DFT results

1. OH-terminated amorphous SiO₂ (4.1 OH nm⁻²), reaction O-H* + MoO2Cl2 → O-MoO2Cl* + HCl at a full inhibitor layer of butyl(dimethylamino)dimethylsilane (bound by SiMe2(nBu)(NMe2) + H* → SiC6H15* + C2H7N; 2.1 per nm²), 1.45 nm² supercell: r2SCAN+rVV10 (remark: one patch of a glass that a learned potential made; the slab has a lower form) reacting H-Cl distance at the transition state 1.41 Å, reacting Mo-O distance at the transition state 2.01 Å, reacting O-H distance at the transition state 1.41 Å, reacting Mo-Cl distance at the transition state 2.76 Å